* P63mc 4H-SiC with 6.25% O occupancy of the Si sublattice (3.0×10²¹ cm⁻³), neutral dopant in a periodic supercell, quasi-cubic site with 4 C neighbors, undoped r2SCAN lattice parameters, Cs site symmetry, without SOC: TASK on r²SCAN geometries (remark: not checked against measurements; the structure may be peculiar to so small a cell; another form is close in energy, and other methods may prefer it; the valence band edge is ill-defined) ΔE on doping of the lowest split VBM level -0.411 eV, SW of the lowest VBM sublevel 14 %, Ev(doped) − Ev(undoped) for the second-lowest sublevel of the split edge -0.322 eV, Bloch spectral weight of the second level of the split VBM in order of increasing energy 8 %, doping shift of the third-lowest level of the split valence-band edge 0.019 eV, share of spectral weight in the third-lowest sublevel of the split VBM 30 %
* heavily Bi-doped diamond (Fd-3m, doping concentration 1.4 × 10²¹ cm⁻³, 0.781% of C lattice sites), periodic dopants in the neutral charge state, lattice vectors of the r2SCAN-relaxed undoped host, spin-orbit effects omitted: TASK on r²SCAN geometries (remark: not checked against measurements; its carriers are neither clearly free nor bound) ΔE on doping of the lowest split VBM level -0.924 eV, SW of the lowest VBM sublevel 15 %, Ev(doped) − Ev(undoped) for the second-lowest sublevel of the split edge 0.188 eV, Bloch spectral weight of the second level of the split VBM in order of increasing energy 81 %
* c-BN:C (F-43m) with C_B on 1.56% of B sites, 1.3×10²¹ cm⁻³, periodic impurity array (q = 0), undoped r2SCAN latt. params., site sym. 3m, w/o SOC: LAK on r²SCAN geometries (remark: not checked against measurements) energy shift on doping of the lowest component of the split valence band maximum in the minority-spin channel -0.410 eV, minority-spin spectral weight carried by the lowest level arising from the splitting of the valence band maximum (VBM) 14 %, shift due to doping of the second-lowest minority-spin level arising from the splitting of the valence band maximum (VBM) -0.026 eV, minority-spin spectral weight of the second-lowest level of the split valence band edge 66 %, doping-induced shift of the third-lowest split valence-band-edge level in the minority-spin channel 0.434 eV, spectral weight of the 3rd-lowest sublevel of the split valence band maximum, minority-spin channel 19 %
* InGaZnO4 (R3m) with Ta on 4% of the Ga sites (4.9×10²⁰ cm⁻³), crystal with Ga and Zn in separate layers, periodic array of neutral dopants, at the undoped r2SCAN lattice, no spin-orbit coupling: LAK on r²SCAN geometries (remark: not checked against measurements) ΔE on doping of the lowest split VBM level -0.435 eV, SW of the lowest VBM sublevel 8 %, Ev(doped) − Ev(undoped) for the second-lowest sublevel of the split edge -0.002 eV, Bloch spectral weight of the second level of the split VBM in order of increasing energy 89 %
* Zn2SnO4 (P4122) with 6.25% of the Zn sites occupied by Zr (1.5×10²¹ cm⁻³), periodic neutral impurity centers of point group 2, first coordination shell of 6 O, pristine r2SCAN lattice vectors, non-SOC calculation: LAK on r²SCAN geometries (remark: not checked against measurements; another form is close in energy, and other methods may prefer it) ΔE on doping of the lowest split VBM level -0.428 eV, SW of the lowest VBM sublevel 10 %, Ev(doped) − Ev(undoped) for the second-lowest sublevel of the split edge -0.102 eV, Bloch spectral weight of the second level of the split VBM in order of increasing energy 45 %, doping shift of the third-lowest level of the split valence-band edge 0.048 eV, share of spectral weight in the third-lowest sublevel of the split VBM 27 %
* BP (F-43m) with Cd on 3.12% of the B sites (1.3×10²¹ cm⁻³), periodic array of neutral dopants, at the undoped r2SCAN lattice, no spin-orbit coupling: DFT (r2SCAN) (remark: not checked against measurements; its carriers are neither clearly free nor bound; the valence band edge is ill-defined) ΔE on doping of the lowest split VBM level -0.718 eV, SW of the lowest VBM sublevel 37 %, Ev(doped) − Ev(undoped) for the second-lowest sublevel of the split edge 0.482 eV, Bloch spectral weight of the second level of the split VBM in order of increasing energy 59 %
* GaAlAs2 (space group P-4m2) in which Cd replaces 3.12% of the Ga atoms (3.4×10²⁰ cm⁻³), ordered alloy supercell, periodic charge-neutral doping, pristine r2SCAN lattice constants, SOC not included: LAK on r²SCAN geometries (remark: not checked against measurements) ΔE on doping of the lowest split VBM level -0.278 eV, SW of the lowest VBM sublevel 15 %, Ev(doped) − Ev(undoped) for the second-lowest sublevel of the split edge 0.094 eV, Bloch spectral weight of the second level of the split VBM in order of increasing energy 84 %
* P63mc 4H-SiC with 6.25% Pb occupancy of the Si sublattice (3.0×10²¹ cm⁻³), charge-neutral periodic doping, hexagonal site bonded to 4 carbon atoms, cell fixed to the undoped r2SCAN lattice, dopant site symmetry 3m, no spin-orbit interaction: LAK on r²SCAN geometries (remark: not checked against measurements; another form is close in energy, and other methods may prefer it; the valence band edge is ill-defined) ΔE on doping of the lowest split VBM level -0.352 eV, SW of the lowest VBM sublevel 46 %, Ev(doped) − Ev(undoped) for the second-lowest sublevel of the split edge 0.387 eV, Bloch spectral weight of the second level of the split VBM in order of increasing energy 46 %
* Si:V (Fd-3m, [V] = 7.7×10²⁰ cm⁻³, 1.56% of Si sites), periodic dopants in the neutral charge state, lattice vectors of the r2SCAN-relaxed undoped host, spin-orbit effects omitted: HSE06 on r²SCAN geometries (remark: not checked against measurements; its carriers are neither clearly free nor bound; the valence band edge is ill-defined) energy shift on doping of the lowest component of the split valence band maximum in the minority-spin channel -0.526 eV, minority-spin spectral weight carried by the lowest level arising from the splitting of the valence band maximum (VBM) 16 %, shift due to doping of the second-lowest minority-spin level arising from the splitting of the valence band maximum (VBM) 0.140 eV, minority-spin spectral weight of the second-lowest level of the split valence band edge 79 %
* wurtzite CdSe (P63mc) with Cl on 1.39% of the Se sites (2.4×10²⁰ cm⁻³), periodic array of neutral dopants, at the undoped r2SCAN+rVV10 lattice, no spin-orbit coupling: LAK on r²SCAN geometries (remark: not checked against measurements) ΔE on doping of the lowest split VBM level -0.255 eV, SW of the lowest VBM sublevel 8 %, Ev(doped) − Ev(undoped) for the second-lowest sublevel of the split edge -0.004 eV, Bloch spectral weight of the second level of the split VBM in order of increasing energy 90 %
* ZnTe (F-43m) with Sb on 1.56% of the Te sites (2.8×10²⁰ cm⁻³), periodic array of neutral dopants, at the undoped r2SCAN+rVV10 lattice, no spin-orbit coupling: DFT (r2SCAN) (remark: not checked against measurements) ΔE on doping of the lowest split VBM level -0.242 eV, SW of the lowest VBM sublevel 19 %, Ev(doped) − Ev(undoped) for the second-lowest sublevel of the split edge 0.111 eV, Bloch spectral weight of the second level of the split VBM in order of increasing energy 80 %
* InAlP2:C (P-4m2, 12.5% of In sites, [C] = 1.4×10²¹ cm⁻³), ordered alloy, periodic neutral dopants, undoped r2SCAN lattice, site symmetry m, no SOC: HSE06 on r²SCAN geometries (remark: not checked against measurements; another form is close in energy, and other methods may prefer it) energy shift on doping of the lowest component of the split valence band maximum in the minority-spin channel -0.170 eV, minority-spin spectral weight carried by the lowest level arising from the splitting of the valence band maximum (VBM) 14 %, shift due to doping of the second-lowest minority-spin level arising from the splitting of the valence band maximum (VBM) -0.020 eV, minority-spin spectral weight of the second-lowest level of the split valence band edge 40 %, doping-induced shift of the third-lowest split valence-band-edge level in the minority-spin channel 0.368 eV, spectral weight of the 3rd-lowest sublevel of the split valence band maximum, minority-spin channel 23 %
* Si3Ge (P-4m2) with N on 0.521% of the Si sites (1.9×10²⁰ cm⁻³), ordered alloy, periodic array of neutral dopants, site beside 4 Si, at the undoped r2SCAN lattice, site symmetry m, no spin-orbit coupling: DFT (r2SCAN) (remark: not checked against measurements) doping-induced shift of the lowest level of the split valence band edge (majority spin) -0.022 eV, spectral weight of the lowest level of the split valence band edge (majority spin) 54 %, change in energy with doping of the next-to-lowest level split from the top of the valence band, for majority spin 0.037 eV, spectral weight of the next-to-lowest majority-spin level formed by the splitting of the top of the valence band 39 %
* MgZnO2 (Pmc21) with Nb on 3.12% of the Mg sites (6.6×10²⁰ cm⁻³), ordered alloy, periodic array of neutral dopants, at the undoped r2SCAN lattice, no spin-orbit coupling: DFT (r2SCAN) (remark: not checked against measurements) doping-induced shift of the lowest level of the split valence band edge (majority spin) -0.050 eV, spectral weight of the lowest level of the split valence band edge (majority spin) 27 %, change in energy with doping of the next-to-lowest level split from the top of the valence band, for majority spin 0.010 eV, spectral weight of the next-to-lowest majority-spin level formed by the splitting of the top of the valence band 62 %
* heavily vanadium-doped germanium (Fd-3m, 3.12% of sites substituted, 1.4×10²¹ cm⁻³), periodic neutral impurities, r2SCAN lattice of the undoped host, spin-orbit coupling neglected, conduction band minimum taken at the L point: TASK on r²SCAN geometries (remark: not checked against measurements; the valence band edge is ill-defined) doping-induced shift of the lowest level of the split valence band edge (majority spin) -0.364 eV, spectral weight of the lowest level of the split valence band edge (majority spin) 70 %, change in energy with doping of the next-to-lowest level split from the top of the valence band, for majority spin 1.464 eV, spectral weight of the next-to-lowest majority-spin level formed by the splitting of the top of the valence band 19 %, shift on doping of the third level from the bottom of the split valence band edge, spin majority 1.787 eV, spectral weight of the third-lowest VBM-derived level (majority spin) 8 %
* AlAs (F-43m) with a substitutional zinc concentration of 1.4×10²¹ cm⁻³ (6.25% of the aluminum sublattice), periodic dopants in the neutral charge state, lattice vectors of the r2SCAN-relaxed undoped host, spin-orbit effects omitted: TASK on r²SCAN geometries (remark: not checked against measurements) ΔE on doping of the lowest split VBM level -0.619 eV, SW of the lowest VBM sublevel 7 %, Ev(doped) − Ev(undoped) for the second-lowest sublevel of the split edge 0.191 eV, Bloch spectral weight of the second level of the split VBM in order of increasing energy 91 %
* GaAlAs2 (P-4m2) with Cd on 3.12% of the Al sites (3.4×10²⁰ cm⁻³), ordered alloy, periodic array of neutral dopants, at the undoped r2SCAN lattice, no spin-orbit coupling: LAK on r²SCAN geometries (remark: not checked against measurements) ΔE on doping of the lowest split VBM level -0.277 eV, SW of the lowest VBM sublevel 18 %, Ev(doped) − Ev(undoped) for the second-lowest sublevel of the split edge 0.108 eV, Bloch spectral weight of the second level of the split VBM in order of increasing energy 80 %
* orthorhombic Pmc2₁ MgZnO2 with Si at 2.6×10²¹ cm⁻³ on 12.5% of Zn sites, ordered alloy, periodic neutral dopants, undoped r2SCAN lattice, site symmetry m, no SOC: TASK on r²SCAN geometries (remark: not checked against measurements; the host is distorted throughout the cell; the valence band edge is ill-defined) ΔE on doping of the lowest split VBM level -0.519 eV, SW of the lowest VBM sublevel 8 %, Ev(doped) − Ev(undoped) for the second-lowest sublevel of the split edge -0.453 eV, Bloch spectral weight of the second level of the split VBM in order of increasing energy 11 %, doping shift of the third-lowest level of the split valence-band edge -0.035 eV, share of spectral weight in the third-lowest sublevel of the split VBM 45 %
* Si3Ge (space group P-4m2) in which V replaces 2.08% of the Si atoms (7.5×10²⁰ cm⁻³), ordered alloy, charge-neutral dopants repeated periodically, Si_2Ge_2-coordinated site, cell at the pristine-host r2SCAN lattice, site symmetry mm2 (C2v), spin-orbit omitted: DFT (r2SCAN) (remark: not checked against measurements; another form is close in energy, and other methods may prefer it) doping-induced shift of the lowest level of the split valence band edge (majority spin) -0.238 eV, spectral weight of the lowest level of the split valence band edge (majority spin) 78 %, change in energy with doping of the next-to-lowest level split from the top of the valence band, for majority spin 1.018 eV, spectral weight of the next-to-lowest majority-spin level formed by the splitting of the top of the valence band 9 %, shift on doping of the third level from the bottom of the split valence band edge, spin majority 1.160 eV, spectral weight of the third-lowest VBM-derived level (majority spin) 8 %
* Si3Ge (space group P-4m2) in which Al replaces 0.521% of the Si atoms (1.9×10²⁰ cm⁻³), ordered alloy, charge-neutral dopants repeated periodically, Si_2Ge_2-coordinated site, cell at the pristine-host r2SCAN lattice, site symmetry mm2 (C2v), spin-orbit omitted: LAK on r²SCAN geometries (remark: not checked against measurements; another form is close in energy, and other methods may prefer it) ΔE on doping of the lowest split VBM level -0.233 eV, SW of the lowest VBM sublevel 8 %, Ev(doped) − Ev(undoped) for the second-lowest sublevel of the split edge 0.049 eV, Bloch spectral weight of the second level of the split VBM in order of increasing energy 91 %
* heavily B-doped In2O3 (Ia-3) with 3.12% substitution on the In sublattice (9.5×10²⁰ cm⁻³), periodic neutral impurity centers of point group 1, first coordination shell of 6 O, pristine r2SCAN lattice vectors, non-SOC calculation: HSE06 on r²SCAN geometries (remark: not checked against measurements; another form is close in energy, and other methods may prefer it) ΔE on doping of the lowest split VBM level -0.167 eV, SW of the lowest VBM sublevel 34 %, Ev(doped) − Ev(undoped) for the second-lowest sublevel of the split edge 0.099 eV, Bloch spectral weight of the second level of the split VBM in order of increasing energy 38 %, doping shift of the third-lowest level of the split valence-band edge 0.233 eV, share of spectral weight in the third-lowest sublevel of the split VBM 9 %
* 2H-WSe2 (space group P63/mmc) with Sn replacing 4.17% of the W atoms (6.7×10²⁰ cm⁻³), bulk layered crystal, ordered array of neutral dopants, lattice fixed at undoped r2SCAN+rVV10, site symmetry -6m2, no SOC: r²SCAN on r²SCAN+rVV10 geometries (remark: not checked against measurements; another form is close in energy, and other methods may prefer it) energy shift on doping of the lowest component of the split valence band maximum in the minority-spin channel -0.261 eV, minority-spin spectral weight carried by the lowest level arising from the splitting of the valence band maximum (VBM) 35 %, shift due to doping of the second-lowest minority-spin level arising from the splitting of the valence band maximum (VBM) -0.014 eV, minority-spin spectral weight of the second-lowest level of the split valence band edge 52 %